Computed values

Calculations on randomly distributed substitutional Rh on Ni sites in NiSi (nickel monosilicide) [Pnma, no. 62] (3.1 per 100 lattice sites, or 6% of the Ni sites) with PBEsol yield a shortest distance from Rh to the nearest Rh of 2.75 Å, a shortest distance from Rh to the nearest Ni of 2.65 Å, a shortest distance from Rh to the nearest Si of 2.31 Å, a shortest distance from Ni to the nearest Ni of 2.62 Å, a shortest distance from Ni to the nearest Si of 2.21 Å and a shortest distance from Si to the nearest Si of 2.60 Å.